According to transition-state theory on HSE06-D3(BJ)//r²SCAN+rVV10, the reaction C2H4(g) → C2H4* (addition to dangling bonds; one C atom bonds to each site) at the two atoms of the upper terrace's last dimer (bare Si and bare Si) on otherwise H-covered Si(001)-2×1 with rebonded SB steps (4.73 nm² cell) (remark: r2SCAN+rVV10 missed its lab check on barriers) has a base-10 logarithm of the per-site rate (s⁻¹, per free site) of barrier crossing from the gas at 1 Torr and 400 °C of 4.7, a base-10 logarithm of the per-site rate (s⁻¹, per free site) of barrier crossing from the gas at 1 Torr and 600 °C of 4.1, a base-10 logarithm of the per-site rate (s⁻¹, per free site) of barrier crossing from the gas at 1 Torr and 800 °C of 3.7 and a base-10 logarithm of the per-site rate (s⁻¹, per free site) of barrier crossing from the gas at 1 Torr and 1000 °C of 3.5.
According to DFT (r2SCAN), an O atom (bonded to 4 In; 2.70 Å from the defect) at an O vacancy with one H 2.6 Å away (charge -1; as H on metal; the missing O was bonded to 4 In; the metals nearest to the vacant site are In at 1.8 Å, In at 2.1 Å, In at 2.3 Å, In at 3.0 Å and In at 3.9 Å) in In2O3 (amorphous) (remark: not checked against measurements; a learned potential made the glass; it may ionize in a larger cell; metals trap two of the electrons, and in HSE06 such forms are almost never as stable as charge +1; without the cell's charged background, about 0.2 eV higher per unit of positive charge; with the core hole its sign may differ) has an initial-state ΔBE(O 1s) vs. the O mean in the defect-free film of 0.39 eV and a change in the atom's initial-state O 1s binding energy on introducing the defect of -0.11 eV.
At the DFT (r2SCAN) level, selenium-site arsenic in SeZn (net magnetization 1 μB (q = 0), 0 μB (q = -1)) (remark: from an extrapolated curve; such barriers missed their lab check, and real ones can be far lower) shows a Marcus-theory energy barrier to electron capture, initial charge 0 of 2.39 eV, a classical thermal barrier for hole capture from the 1D configuration-coordinate model, starting charge state -1 of 0.03 eV and an activation barrier for capture of a hole at charge -1, Marcus model of 0.01 eV.
At the DFT (r2SCAN) level, the (110) surface of V [Im-3m] (16.9 Å slab, relaxed in the 1×1 cell, cut between atomic planes 2.11 Å apart, for the outermost V atom) (remark: r2SCAN probably overstates the clean faces' magnetism) shows an outward displacement from the ideal bulk position of -0.12 Å, a lateral displacement relative to the bulk-terminated position of 0.00 Å, a Bader effective charge Q of -0.10 e, a minimum V-V distance of 2.49 Å and a site-resolved magnetic moment of 0.70 Bohr magnetons.
According to DFT (r2SCAN), interstitial Ir in zinc-blende GaAs [F-43m] (charge -1, atom: As with 3 Ga at 2.43 Å, 2.2 Å from the defect) has a ground-state Bader charge of As of -0.60 e and an As Bader charge variation ΔQ with respect to the perfect lattice of 0.07 e.
According to HSEsol, the complex formed by oxygen-site carbon and copper at an interstitial site in quartz (O2Si) [P3_221] (most stable geometry for each charge state) (remark: the spin is unsure; the supercell may bias an open shell's anisotropy; not checked against measurements) has a rate of change of the formation energy with equibiaxial tensile strain in (001), charge +1, Fermi level at the top of the valence band of -72 meV/%, a dE_f/dε for uniaxial stress ∥ [100] (ε > 0 in tension, q = +1, EF = E_VBM, min. over orientations) of -57 meV/% and a maximum strain derivative of the defect formation energy over orientations, uniaxial tension along [100], charge state +1, Fermi level at the VBM of -15 meV/%.
According to rev-vdW-DF2, the F adatom on Rh(110) (lowest-energy site at a coverage of 1.6 F/nm²) (remark: this method missed its lab check on pure metals) has a binding energy of F with respect to gaseous HF less half a H2 molecule, negative if exothermic of -0.26 eV.
At the binary-encounter-Bethe (BEB) theory on G0W0 levels//ωB97X-D3(BJ) level, gaseous CH2OH (name: hydroxymethyl radical) (remark: this method missed its lab check) shows a maximum total ionisation cross section by electron impact of 4.88 Å².
At the DD-PBE0 on HSE06 geometries level, Li on C's site in C [Fd-3m] (charge -1, spin 1, about Cs symmetry, nucleus: C with 4 C at 1.49 to 1.55 Å, 1.49 Å from the atom with the most spin, mean of 2 alike) shows an isotropic ¹³C hyperfine coupling constant of -6.96 MHz, a b(¹³C) (where A∥ = a + 2b) of 0.93 MHz and a spin density integrated over the atom's Voronoi cell of 0.001 electrons.
According to TASK, a Si vacancy near the interface of pseudomorphic Ge on Si(001) (3.4 Å from interface 1 into the Si, bonded to 4 Si atoms) (remark: one site in one model; one charge is only metastable; a nearby site is lower; a lower state of another sort isn't counted; the defect moves or rebonds away from this site; the same calculation in HSE06 missed its lab check) has an ε(0/-1) − E_VBM, Ge of -0.31 eV and an ε(-1/-2) − E_VBM, Ge of -0.25 eV.
At the hybrid DFT (HSE06) level, Be on Ga's site in wurtzite GaN [P63mc] (charge 0, spin 1/2, about C3v symmetry, nucleus: N with 4 Ga at 1.95 Å, 2.99 Å from the atom with the most spin, mean of 3 alike) shows a p-orbital spin population in the atom's PAW sphere of 0.032 electrons.
According to r²SCAN ΔSCF on r²SCAN+rVV10 geometries, a surface O atom (bonded to 3 Hf, and to S of the adsorbate; 2.5 Å below the adsorbate-free surface's top heavy atom) beside intact adsorbed SO2 on amorphous HfO2 with 6.7 OH per nm² (coverage 0.84 per nm²) (remark: its lab check passed, but had no case like this; one small patch, and a learned potential made the glass) has an O 1s BE (vs. E_vac of the adsorbate-free surface, one-point calibration to experiment) of 535.82 eV, a XPS chemical shift of O 1s from the substrate component of 1.47 eV, an initial-state contribution to the O 1s core-level shift relative to the substrate peak of 1.27 eV and a ΔBE_final(O 1s) vs. substrate peak of 0.20 eV.
According to r²SCAN+rVV10, a Si DB backed by three Si atoms near the Si(001)/HfSiO4 interface (0.5 Å into the Si from interface 2, the lower (001) face of Si against HfSiO4, total charge 0, reaction: Si• + HCl → Si-Cl + H) (remark: one path at one site in one model; a route with other bond changes is lower; the released atom ends up bonded, not free; not checked against measurements) has a forward activation energy of 0.53 eV and a barrier height for the reverse reaction of 1.83 eV.
At the RPBE//rev-vdW-DF2 level, the surface reaction AlH(CH3)2I* → Al(CH3)2I* + H* over θ-CuAl2(101) (Al/Cu termination) (remark: a bond is so stretched that an adsorbate may be little more than its pieces; the barrier may be far too high, as the path may not begin at the reactant's lowest pose; the path may not begin at the reactant's pose; no saddle was found on the path) shows a forward barrier on the proposed reaction coordinate, measured from the adsorbed reactant of 0.33 eV.
At the PBEsol on HSE06 geometries level, the complex formed by aluminum-site yttrium and aluminum-site zinc in AlN (q = 0, S = 1/2, approximate Cs symmetry) shows a total spin population on the Al atoms of 0.02 electrons, a total spin population on the N atoms of 0.90 electrons, a total spin population on the Y atoms of 0.03 electrons and a total spin population on the Zn atoms of 0.05 electrons.
According to HSE06 on r²SCAN geometries, an O atom (bonded to 1 Ga and 2 Zn; 3.48 Å from the defect) at an O vacancy holding one H (charge +1; as H on metal; the missing O was bonded to 2 Ga and 2 Zn; nearest metals Ga at 2.2 Å, Zn at 2.4 Å, Ga at 2.4 Å, Zn at 2.6 Å and Ga at 3.5 Å) in amorphous Ga-Zn-O with Ga:Zn = 2:1 (remark: such values missed their lab check; a learned potential made the glass) has a ¹⁷O QCC (C_Q) of 5.42 MHz.
At the PW6B95-D3(BJ)//ωB97X-D3(BJ) level, the product complex of the gas-phase protolysis Hf(N(CH3)2)4 + (CH3)2NNH2 → Hf(CH3N(CH3)NH)(N(CH3)2)3 + HN(CH3)2 (spin multiplicity 1) (remark: not checked against measurements) shows an enthalpy change from the free reactants at 298 K of -86.7 kJ/mol.
At the B3LYP-D4/C-PCM level, the second intermediate (Int2) in aqueous OH⁻ cleavage of the Si-Si bond in the SiH(SiH3)2-SiH3 silicon cluster model (no further explicit waters, etchant at 1 mol/L, associative path; at this point: with the bond broken and a new group on the center) shows a silicon–silicon separation along the bond to the leaving group of 3.996 Å, an interatomic distance between Si and O in the new bond of 1.663 Å and an angle between the newly bound group and the leaving group at the reaction center of 52 degrees.
At the RPBE//rev-vdW-DF2 level, SiH4* dissociation to SiH3* + H* on the (111) face of Si-terminated CoSi2 carrying 0.7 diisopropyl-diazabutadiene per nm² (1.49 nm² cell, iPr-dad: 1,4-diisopropyl-1,4-diazabutadiene) (remark: DFT didn't follow the whole path) shows a reverse activation barrier from the separately adsorbed products of 1.27 eV and a transition-state energy referenced to the vapour-phase reactant of 0.56 eV.
According to optB88-vdW//rev-vdW-DF2, SiH2Cl2 adsorbed on Si-terminated IrSi(011) (axes b < a < c) precovered with 7.6 Si per nm² (1.57 nm² cell) (remark: the same calculation in rev-vdW-DF2 missed its lab check on clean surfaces) has an adsorption energy, with more negative values meaning stronger binding of -0.51 eV.
At the binary-encounter-Bethe (BEB) theory on G0W0 levels//ωB97X-D3(BJ) level, gaseous [InF3]2 (name: indium trifluoride dimer) (remark: not checked against measurements) shows an energy of the electron-impact ionisation cross-section maximum of 120 eV.
According to DFT (r2SCAN), a Ga atom (neighbours O at 1.86, 1.95, 1.97 and 2.09 Å; H at 1.65 Å; nearest metal Ga at 2.95 Å; 1.65 Å from the defect) at an O vacancy holding one H (charge +1; as H on metal; the missing O was bonded to 3 Ga; nearest metals Ga at 1.9 Å, Ga at 2.1 Å, Ga at 2.1 Å, Ga at 3.0 Å and Ga at 3.2 Å) in amorphous Ga2O3 (remark: not checked against measurements; a learned potential made the glass; without the cell's charged background, about 0.2 eV higher per unit of positive charge; with the core hole its sign may differ) has an initial-state ΔBE(Ga 1s) vs. the Ga mean in the defect-free film of 0.13 eV and a change in the atom's initial-state Ga 1s binding energy on introducing the defect of 0.29 eV.
According to ωB97M(2) with measured sublimation enthalpies, the reaction NiCp2(g) + 43/2 O3(g) → Ni(s) + 10 CO2(g) + 7/2 H2(g) + 43/2 O2(g) + 3/2 H2O(g) (remark: the same calculation in ωB97M-V missed its lab check) has an enthalpy change of the reaction at 298 K of -86.24 eV.
At the r²SCAN-D4//ωB97X-D3(BJ) level, gaseous Fe(dmbd)(CO)3 (name: tricarbonyl(2,3-dimethylbutadiene)iron) (remark: not checked against measurements; the double hybrid and the other functionals disagree) shows a vertical IE of 8.00 eV, an adiabatic IP of 7.50 eV, an AEA (anion rearranges) of 0.84 eV and a vertical detachment energy of the rearranged anion of 2.55 eV.